Computed values

At the rev-vdW-DF2 level, the band of the antisymmetric Mo-Cl stretch of Cl bonded to Mo (one mode per cell) at the reacting site before the step O-MoCl4* + SiH4 → O-MoHCl3* + SiH3Cl (earlier: MoCl5 binds at O-H and loses Cl as HCl) on Q³ α-cristobalite SiO2(101) surface (4.9 SiOH nm⁻²) (1.6 nm² cell) shows an average length of the stretching bonds of 2.254 angstrom.